DFT results

Ba₂InGa₄Sn₃ [P4̄m2] | DFT-r2SCAN | abs(C_Q) for In 161 MHz | position of the highest-frequency peak in the indium NQR spectrum 26.9 MHz
LaPdGaN [P4/nmm] | DFT-r2SCAN | abs(C_Q) for Ga 34.3 MHz | position of the highest-frequency peak in the gallium NQR spectrum 17.1 MHz | electric field gradient V_zz at N 0.12 ×10²¹ V/m² | η_Q(N) 0.00 | abs(C_Q) for N 0.059 MHz | position of the highest-frequency peak in the nitrogen NQR spectrum 0.044 MHz
Nb₃V₃Pt₂ [R32] | DFT-r2SCAN | abs(C_Q) for V 1.99 MHz | position of the highest-frequency peak in the vanadium NQR spectrum 0.425 MHz
ZrPd3Zn2 [P4/mmm] | DFT-r2SCAN | abs(C_Q) for Zn 0.676 MHz | position of the highest-frequency peak in the zinc NQR spectrum 0.203 MHz
ZnHf(SO₄)₃ [R3c] | DFT-r2SCAN | abs(C_Q) for Hf 170 MHz | position of the highest-frequency peak in the hafnium NQR spectrum 36.3 MHz | electric field gradient V_zz at S -3.85 ×10²¹ V/m² | η_Q(S) 0.34 | abs(C_Q) for S 6.46 MHz | position of the highest-frequency peak in the sulfur NQR spectrum 3.29 MHz
MnAu3Zn [P21/m] | DFT-r2SCAN | abs(C_Q) for Zn 2.21 MHz | position of the highest-frequency peak in the zinc NQR spectrum 0.663 MHz
La₂Mg₄NiCu [Amm2] | DFT-r2SCAN | abs(C_Q) for Cu 35.2 MHz | position of the highest-frequency peak in the copper NQR spectrum 17.7 MHz
NaCrTiS4 [Cm] | DFT-r2SCAN | abs(C_Q) for Cr 4.87 MHz | position of the highest-frequency peak in the chromium NQR spectrum 2.69 MHz | electric field gradient V_zz at Ti -1.63 ×10²¹ V/m² | η_Q(Ti) 0.59 | abs(C_Q) for Ti 9.75 MHz | position of the highest-frequency peak in the titanium NQR spectrum 2.01 MHz
LaPdPt₂Ga₂ [P3̄m1] | DFT-r2SCAN | abs(C_Q) for Pd 17.9 MHz | position of the highest-frequency peak in the palladium NQR spectrum 5.37 MHz | electric field gradient V_zz at Ga 8.44 ×10²¹ V/m² | η_Q(Ga) 0.00 | abs(C_Q) for Ga 34.9 MHz | position of the highest-frequency peak in the gallium NQR spectrum 17.4 MHz
Ca₂CoRh₂Ir₂B₄ [Fmmm] | DFT-r2SCAN | abs(C_Q) for B 1.04 MHz | position of the highest-frequency peak in the boron NQR spectrum 0.570 MHz
Na₂SrZn₂O₄ [C2/m] | DFT-r2SCAN | abs(C_Q) for Sr 60.0 MHz | position of the highest-frequency peak in the strontium NQR spectrum 9.62 MHz | electric field gradient V_zz at Zn -12.0 ×10²¹ V/m² | η_Q(Zn) 0.12 | abs(C_Q) for Zn 35.5 MHz | position of the highest-frequency peak in the zinc NQR spectrum 10.6 MHz
hexagonal BaVS3 [P63/mmc] | DFT-r2SCAN | abs(C_Q) for V 1.45 MHz | position of the highest-frequency peak in the vanadium NQR spectrum 0.311 MHz | electric field gradient V_zz at S -2.98 ×10²¹ V/m² | η_Q(S) 0.24 | abs(C_Q) for S 5.00 MHz | position of the highest-frequency peak in the sulfur NQR spectrum 2.52 MHz
HfCo₂Cu [P4/mmm] | DFT-r2SCAN | abs(C_Q) for Co 30.3 MHz | position of the highest-frequency peak in the cobalt NQR spectrum 6.50 MHz | electric field gradient V_zz at Cu -1.06 ×10²¹ V/m² | η_Q(Cu) 0.00 | abs(C_Q) for Cu 5.64 MHz | position of the highest-frequency peak in the copper NQR spectrum 2.82 MHz
Fr2Al2As2O7 [Imm2] | DFT-r2SCAN | abs(C_Q) for As 184 MHz | position of the highest-frequency peak in the arsenic NQR spectrum 92.2 MHz
CsCaH₂F [P4/mmm] | DFT-r2SCAN | abs(C_Q) for Ca 1.64 MHz | position of the highest-frequency peak in the calcium NQR spectrum 0.352 MHz | electric field gradient V_zz at H 0.36 ×10²¹ V/m² | η_Q(H) 0.02 | abs(C_Q) for H 0.025 MHz | position of the highest-frequency peak in the hydrogen NQR spectrum 0.019 MHz
NaCaSiO₃(OH) [P2₁] | DFT-r2SCAN | abs(C_Q) for Ca 1.87 MHz | position of the highest-frequency peak in the calcium NQR spectrum 0.400 MHz | electric field gradient V_zz at H 1.86 ×10²¹ V/m² | η_Q(H) 0.14 | abs(C_Q) for H 0.129 MHz | position of the highest-frequency peak in the hydrogen NQR spectrum 0.101 MHz